First-principles data

At the PBE level, NiIn2S4 in Imma shows an atomic volume of 21.2 Å³ per atom.